Calculated properties

F(i) in Al3YN4 [#8] (chemically ordered alloy) was studied in DD-RSH-CAM (remark: the guest may have taken a host atom's site; this charge state isn't settled), where its distance between F and its nearest neighbor Al in the +3 charge state equals 1.88 angstrom.

Within DFT (PBEsol), a single Cu adatom on Ru(0001) with Co in a quarter of its top layer (remark: the same calculation in r2SCAN+rVV10 missed its lab check on metal adatoms; the added element's arrangement is assumed) is found to have an adsorption energy relative to the free atom (negative = bound) of -3.613 eV.

the Si-terminated TiSi(210) slab (bulk axes b < c < a) with adsorbed cyclic CH2CH2CH2CH2CH2CH2 was studied in rev-vdW-DF2 (remark: this method missed its lab check), where its adsorption energy, with more negative values meaning stronger binding equals -0.60 eV and its formation energy ΔE_f with respect to gaseous CH4 and H2 equals 3.21 eV.

The reaction Mg* + 2 Cl* + 2 NH3(g) → Mg vacancy + Mg(NH2)2(g) + 2 HCl(g) at a top Mg atom (originally bonded to 5 Cl) on (10-14) surface of MgCl2 (lateral cell area of 1.56 nm²) was studied in HSE06-D3(BJ)//r2SCAN+rVV10 (remark: r2SCAN+rVV10 missed its lab check on which materials etch), where its overall ΔE per removed atom equals 6.56 eV.

the reaction cyclo[C(CH2CH3)CH2CH2CH2CHCH]* → cyclo[C(CH2CH3)CH2CH2CHCHCH]* + H* on Mo(110) was studied in optB88-vdW//rev-vdW-DF2 (remark: not checked against measurements), where its ΔE of reaction with adsorbates at infinite separation equals -0.62 eV.

An O atom (bonded to 1 In, 1 Ga and 1 Zn; 2.75 Å from the defect) at an O vacancy holding two H (charge 0; as two H on metals; the missing O was bonded to 1 Ga and 2 Zn; nearest metals Zn at 1.7 Å, Ga at 2.2 Å, Zn at 2.6 Å, Zn at 3.3 Å and Ga at 3.7 Å) in a-InGaZnO4 (low density, 5.53 g/cc) was studied in LAK on r2SCAN geometries (remark: such values missed their lab check; a learned potential made the glass; includes a lasting rearrangement of the glass), where its ¹⁷O quadrupole coupling C_Q (eQV_zz/h) equals 3.70 MHz.

Sn at the Cu(111)/α-quartz SiO2(0001) coincidence interface with O-terminated SiO2 (solute coverage 1 atom per 0.66 nm², 4:1 coincidence cell, 0° rotation, SiO2 strained 2.8% and 2.8%) was studied in DFT (PBEsol) (remark: not checked against measurements; an idealized interface, with no sites tried inside the SiO2), where its segregation energy at the most stable site, relative to a substitutional site in bulk Cu (negative = favorable segregation) equals -0.58 eV.

Within RPBE + defect scattering theory, Ir(W) in W [#229] is found to have a residual resistivity per atomic percent in the dilute limit of 8.69 μΩ cm per at.%.

Within HSE06 hybrid DFT, an O atom (bonded to 2 Si at 1.61 to 1.62 Å with an angle of 136°; 5.4 Å into the amorphous SiO2 from the interface) in a stack of SiO2 on Si0.5Ge0.5(001) biaxially strained to the Si lattice constant (remark: one small model of the interface; the alloy is an ordered stand-in) is found to have an IAO partial charge on O in the ground state of -0.92 e.

An In atom (bonded to 5 O; to 6 O without the defect; 3.79 Å from the defect) at an O vacancy (charge 0; the missing O was bonded to 2 In and 1 Ga; nearest metals In at 2.0 Å, In at 2.4 Å, Ga at 2.6 Å, Zn at 3.1 Å and In at 3.8 Å) in amorphous 1:1:2 indium-gallium-zinc oxide was studied in r2SCAN meta-GGA (remark: such values missed their lab check, which had only other elements; a learned potential made the glass), where its ¹¹⁵In NMR quadrupolar coupling parameter C_Q equals -138 MHz and its electric-field-gradient (EFG) asymmetry η equals 0.54.

N-vacancy defect near the interface between SiO2 and GaN(1-100) (distance from interface 2 into GaN = 1.8 Å, 4 bonds to Ga) was studied in HSE06 hybrid DFT (remark: one site in one model; one charge is only metastable; the defect moves or rebonds away from this site; a charge may be bound only by the small cell; this method missed its lab check), where its trap energy E_T − E_V for the +3/+2 transition, with respect to the GaN valence band equals -0.72 eV, its thermodynamic transition level (+3/+2), energy below the conduction band edge of GaN equals 3.93 eV, its thermodynamic transition level ε(+3/+2) relative to the valence band maximum of amorphous SiO2 equals 0.55 eV and its (+3/+2) charge transition level below the CBM of amorphous SiO2 equals 6.92 eV.

An O atom (bonded to 1 In and 2 Ga at 1.84 to 2.27 Å) in amorphous 2:3:1 indium-gallium-zinc oxide (defect-free quenched configuration #1) was studied in r2SCAN meta-GGA (remark: such values missed their lab check; a learned potential made the glass), where its ¹⁷O quadrupole coupling C_Q (eQV_zz/h) equals 4.29 MHz and its electric-field-gradient (EFG) asymmetry η equals 0.63.

Within one-shot HSE06 on r2SCAN+rVV10 orbitals and geometries, a free-standing (001) film of 6 cation layers cut from monoclinic (P21/c) HfO2 (with 4 H2O taken up on each face per 26 Å² cell) (remark: the same calculation in r2SCAN+rVV10 missed its lab check) is found to have a surface energy γ (mean of both faces, relative to the crystal and free H2O at 0 K) of -0.66 J m⁻² and an average adsorption energy E_ads per H2O molecule, referenced to the clean slab (negative if favourable) of -0.938 eV.

Within transition-state theory on r2SCAN+rVV10, the reaction [C6H5S]* + Ru(tmm)(CO)3 → [C6H5S]Ru(tmm)(CO)2* + CO (Ru(tmm)(CO)3 = tricarbonyl(trimethylenemethane)ruthenium) at a full inhibitor layer of benzenethiol (bound by PhSH → C6H5S* + ½ H2; 2.8 per nm²), less one molecule per cell, on bare TiN(100) (1.78 nm² cell, gas at 10 Pa) (remark: not checked against measurements; an unconfirmed saddle; its electronic state is in doubt; with estimated vibrations) is found to have a log10 of the prefactor of the reaction from the adsorbed state in s⁻¹ at 250 °C of 13.1 and a log10(k/s⁻¹) from the adsorbed state at 250 °C of -3.6.

the aqueous half-reaction [VO2F2]⁻ + H2O + H⁺ + e⁻ ⇌ [VOF2(OH)(H2O)]⁻ was studied in ωB97M-V/SMD//B3LYP-D4 with 12 explicit outer waters (remark: the method's mean absolute error on like measurements is 0.19 V), where its standard half-cell reduction potential versus SHE equals 1.15 V.

Within HSE06 on r2SCAN+rVV10 geometries, hexagonal Al0.75Sc0.25N (layered, basal planes fixed flat) with site occupancies of 4.17% Mg (cation) and 4.17% O (anion) (fully relaxed Al34Sc12Mg2N46O2 supercell, one special quasi-random structure) (remark: this method missed its lab check) is found to have a calculated band-gap energy (counting any defect levels) of 3.01 eV.